α-quartz SiO2(0001) with 9.7 geminal silanols per nm², etch step (*O)2SiF2 + HF(g) → (*O)SiF3 + *OH (HF breaking the Si-O back bond, with a neighbouring group of the surface as the proton's relay), 1.44 nm² cell
functional: HSE06-D3(BJ)//r²SCAN+rVV10
remark: not checked against measurements
adsorption energy before reaction (negative if bound): -0.51 eV
reaction energy (from the separated reactants to the product): 0.12 eV
reaction energy (from the separated reactants to the product, at the best site found): -0.27 eV

(111) face of silicon capped with hydrogen atoms, reaction SiCl2(g) + H* → SiHCl2* (insertion in a surface bond) at a surface Si atom, cell cross-section 1.15 nm² parallel to the surface
functional: rev-vdW-DF2//r²SCAN+rVV10
remark: not checked against measurements
adsorption energy before reaction (negative if bound): -0.39 eV
reaction energy (from the separated reactants to the product): -1.65 eV